Simulation summary

Q: What does HISS give for an O-vacancy complex with 2 N in place of 2 neighboring O, near the interface between amorphous HfO₂ and the amorphous In₂O₃ beneath it (in the amorphous HfO₂, 2.0 Å away from interface 1) (remark: one site in one model; includes a wider rearrangement of the stack; the same calculation in HSE06 missed its lab check)?
A: The transition level above valence band of amorphous In2O3 (+3/+2) is 2.47 eV.